DFT results

- clean (0001) surface of β-Si₃N₄, N atom (bonded to N and O) of intact adsorbed N2O, 0.67 nm⁻² coverage: r2SCAN ΔSCF on r2SCAN+rVV10 geometries (remark: not checked against measurements; the surface is metastable, as it has a lower form) initial-state part of the N 1s shift (relative to N bonded to N and O in gaseous N2O) -2.07 eV
- beta-gallium(III) oxide, Gd-on-Ga substitution, charge-neutral defects at octahedral gallium sites, mean over crystal directions: HSE06 (partly with r2SCAN force constants) + T-matrix and Boltzmann transport (remark: the same calculation in r2SCAN missed its lab check) threshold defect concentration (lowering the lattice thermal conductivity at 300 K by 10%) 2.3e+19 cm⁻³, threshold defect concentration (lowering the lattice thermal conductivity at 300 K by 50%) 5.8e+20 cm⁻³
- hafnium diboride (HfB₂) (#191), interstitial Mn atom: PBEsol on r2SCAN geometries (remark: not checked against measurements; may not be converged with the cell's size; it pushes an atom of B off its site) solution energy (against bulk Mn) 8.67 eV
- chlorinated α-Al2O3(0001), with 5.1 terminal Cl and 5.1 bridging OH per nm², reaction O-H* + HfCl4 → O-HfCl3* + HCl (first ligand exchange), 1.37 nm² cell: r2SCAN+rVV10 (remark: this method missed its lab check on barriers; includes a rearrangement after desorption) overall barrier (largest rise from any state to a later one, desorption included) 1.96 eV
- amorphous TiSi2O6, one CH4 molecule, at one cell's bottleneck, in a ring of 4 Ti, 4 Si and 8 O atoms, centred 1.79 Å from the nearest atom of the undisturbed glass, closest contact H to O 2.20 Å, at the transition state: r2SCAN+rVV10 (remark: a learned potential made the glass; bonds of the glass change) harmonic wavenumber of the guest with the glass held still (highest mode) 3260 cm-1, harmonic wavenumber of the guest with the glass held still (2nd highest mode) 3200 cm-1, harmonic wavenumber of the guest with the glass held still (3rd highest mode) 3180 cm-1, harmonic wavenumber of the guest with the glass held still (4th highest mode) 3070 cm-1, harmonic wavenumber of the guest with the glass held still (5th highest mode) 1600 cm-1, harmonic wavenumber of the guest with the glass held still (6th highest mode) 1550 cm-1
- tetragonal polymorph of ZrO₂ (P42/nmc) with 3.12% of its cation sites taken by Ge and 3.12% by Sn, stress-free, Zr₃₀GeSnO₆₄ SQS supercell, one configuration: DFT (r2SCAN) (remark: not checked against measurements) shortest edge of the pseudocubic cell 5.087 Å, middle edge of the pseudocubic cell 5.088 Å, longest edge of the pseudocubic cell 5.238 Å
- amorphous GaZnO_x (Ga/Zn = 1/5), O atom (bonded to 1 Ga and 3 Zn at 1.88 to 2.01 Å), quenched, defect-free, sample ID 7: DFT (r2SCAN) (remark: such values missed their lab check; a learned potential made the glass) quadrupole coupling C_Q of ¹⁷O 1.43 MHz, field-gradient asymmetry η 0.85
- m-hafnia, H–Mg complex (Hᵢ–Mg_{Hf}), spin magnetic moments of 1 and 0 μB in charge states -2 and -3, respectively, metastable in charge state -2: HISS (remark: one charge is never the lowest (negative U); the pair isn't bound at some charges; one vibration describes it poorly; the carrier changes its orbital on the way; such barriers missed their lab check, and real ones can be far lower) classical capture barrier from the configuration-coordinate curves (electron capture at charge -2) 0.33 eV, Marcus capture barrier (electron capture at charge -2) 0.00 eV